Calculated properties

1. amorphous InGaZnO4 of low density (4.75 g/cm³), Ga atom (bonded to 4 O; 3.66 Å from the defect) at interstitial H (charge +1; as a hydroxyl; nearest metals Ga at 2.5 Å, In at 2.8 Å, In at 2.9 Å, In at 3.0 Å and In at 3.0 Å): r²SCAN (remark: such values missed their lab check; a learned potential made the glass; includes a lasting rearrangement of the glass) NQCC C_Q for Ga-71 21.7 MHz, quadrupolar asymmetry parameter ηQ 0.50
2. amorphous In-Ga-Zn oxide (In:Ga:Zn = 1:3:2), Ga atom (with a share of the trapped electrons; neighbours O at 1.88, 1.90 and 1.94 Å; nearest metal Ga at 2.51 Å; 1.44 Å from the defect) at an O vacancy (charge 0; the missing O was bonded to 1 In and 3 Ga; nearest metals Ga at 1.4 Å, Ga at 1.5 Å, Ga at 2.4 Å, In at 2.4 Å and Ga at 3.2 Å): HSE06 on r2SCAN geometries (remark: such values missed their lab check; a learned potential made the glass) NQCC C_Q for Ga-71 21.6 MHz, quadrupolar asymmetry parameter ηQ 0.06
3. amorphous InGaZnO_x (In/Ga/Zn molar ratio 1/4/1), Ga atom (bonded to 4 O at 1.82 to 1.88 Å), quenched structure 1, no defects: r²SCAN (remark: such values missed their lab check; a learned potential made the glass) NQCC C_Q for Ga-71 18.5 MHz, quadrupolar asymmetry parameter ηQ 0.38
4. amorphous InGaZnO_x (In/Ga/Zn molar ratio 1/1/4), Ga atom (neighbours O at 1.80, 1.82, 1.85 and 1.94 Å; nearest metal Zn at 2.67 Å; 3.08 Å from the defect) at an O vacancy (charge +2; the missing O was bonded to 2 Ga and 1 Zn; nearest metals Zn at 2.6 Å, Ga at 3.0 Å, Zn at 3.1 Å, Ga at 3.1 Å and In at 3.1 Å): r²SCAN (remark: such values missed their lab check; a learned potential made the glass; includes a lasting rearrangement of the glass) NQCC C_Q for Ga-71 22.3 MHz, quadrupolar asymmetry parameter ηQ 0.64